Sr5Zr4O13 (Cmc21) by LDA (remark: not checked against measurements) -> static permittivity (at 0 K) 27.9